rubidium tetrathiotungstate(101) surface [Pnma], terminated by 2 S, with Rb beneath | r²SCAN+rVV10 | surface energy 0.28 J/m2
SiO2 [I-42d], interstitial H | r²SCAN with HSE06 band edges | zero phonon line (hole capture at charge 0) 4.87 eV | relaxation energy (hole capture at charge 0) 4.83 eV
SrTaF$_{7}$ [P2$_{1}$/m], Ta-on-Sr antisite (Ta$_\text{Sr}$) | r²SCAN with HSE06 band edges (remark: further charges may be stable) | zero phonon line (hole capture at charge +2) 5.24 eV | relaxation energy (hole capture at charge +2) 2.03 eV | mean phonon energy (hole capture at charge +2) 52 meV | classical barrier to nonradiative capture (hole capture at charge +2) 1.27 eV | emission peak if radiative (hole capture at charge +2) 3.21 eV | emission width at 300 K (hole capture at charge +2) 0.88 eV
MnTiVSe2S2 [Cm], (010) surface, ending in MnTiVSe2S2 over MnTiVSe2S2 | r2SCAN meta-GGA | moment within spheres of topmost atoms (Mn) 4.07 μB | moment within spheres of topmost atoms (V) 1.57 μB
AgBO2 [Cc], interstitial O | r²SCAN with HSE06 band edges (remark: further charges may be stable) | zero phonon line (electron capture at charge -1) 1.04 eV | relaxation energy (electron capture at charge -1) 0.91 eV | mean phonon energy (electron capture at charge -1) 71 meV | classical barrier to nonradiative capture (electron capture at charge -1) 0.00 eV
LaV3O9 [P21/m], F on O's site, site 4f at 0.28 0.11 0.78 | r²SCAN with HSE06 band edges | emission width at 300 K (hole capture at charge 0) 0.64 eV
Bi$_{3}$InS$_{6}$(110) surface [Cmc2$_{1}$], S-terminated, with Bi beneath | r²SCAN+rVV10 | surface energy 0.38 J/m2
CaLaGa3S7 [P21], Si on Ga's site, site 2a at 0.45 0.5 0.9, in the growth that favours it most | r²SCAN with HSE06 band edges | formation energy with Fermi level in mid gap 0.14 eV
orthorhombic perovskite calcium titanium trioxide, Nb substituting for Ti (Nb$_\text{Ti}$) | HSE06 hybrid DFT (remark: further charges may be stable; By its imaginary polar vibration the perfect crystal would distort at 0 K, and these numbers are for the undistorted form) | transition level above valence band (+1/0) 3.92 eV | transition level below conduction band (+1/0) 0.00 eV
Zr$_{6}$ON(0001) surface [R32], terminated by 3 Zr, with N, 3 Zr and N beneath | r2SCAN meta-GGA | work function 4.27 eV
cubic diindium trioxide, interstitial Ta (Ta$_\text{i}$) | DD-RSH-CAM | transition level above valence band (+5/+4) 2.91 eV | transition level below conduction band (+5/+4) 0.78 eV
gallium sesquioxide, In$_\text{i}$ diffusion, β-phase, q=+3 | HSE06 hybrid DFT (remark: In r2SCAN a form with the displaced host atom further from the guest, or the host further rearranged, lies up to 0.2 eV below the lowest compact form; this method missed its lab check) | migration barrier (along [0 1 0]) 0.98 eV
Ni$_{21}$Ge$_{2}$B$_{6}$ [Fm$\bar{3}$m], neutral missing Ge atom (v$_\text{Ge}$), Ge-rich | r2SCAN meta-GGA | unrelaxed formation energy 2.36 eV | change of net moment 1.1 μB
rhombohedral lanthanum aluminium oxide, oxygen divacancy (v$_\text{O}$–v$_\text{O}$) | r2SCAN meta-GGA | binding energy (positive if they attract) (v_O(+2) + v_O(+2) → v_O–v_O(+4)) -0.29 eV | binding energy (positive if they attract) (v_O(+1) + v_O(+1) → v_O–v_O(+2)) -0.04 eV | binding energy (positive if they attract) (v_O(0) + v_O(+1) → v_O–v_O(+1)) 0.30 eV | binding energy (positive if they attract) (v_O(0) + v_O(0) → v_O–v_O(0)) 0.28 eV
double perovskite La$_{2}$ZnPtO$_{6}$, Pt-on-Zn antisite (Pt$_\text{Zn}$) | HSE06 hybrid DFT | transition level above valence band (+2/+1) 1.71 eV | transition level below conduction band (+2/+1) 1.64 eV | transition level above valence band (+1/0) 2.13 eV | transition level below conduction band (+1/0) 1.22 eV | transition level above valence band (0/-1) 3.06 eV | transition level below conduction band (0/-1) 0.29 eV
Nb3VSe6 [P6322], (10-10) surface, ending in Nb2Se4 over Nb2VSe4 and, on the other side, ending in Nb2VSe4 over Nb2VSe4 | r2SCAN meta-GGA | mean surface energy 1.36 J/m² | mean tensile surface stress averaged over directions -0.2 N/m